Calculated properties

1. Q³ α-cristobalite SiO2(101) surface (4.9 SiOH nm⁻²), band of the Si-O stretch of OH bonded to Hf and Si (mixed with the bend of OH bonded to Si; motion of the slab's own bonds; 2 modes per cell) at the reacting site after the step O-HfCl3* + H2 → O-HfHCl2* + HCl (earlier: HfCl4 binds at O-H and loses Cl as HCl), cell area 1.6 nm²: GGA-PBEsol (remark: not checked against measurements; the product may have lower forms; less sure, as it couples to atoms that were held) IR intensity per cell from the dynamic dipole normal to the surface 10 km/mol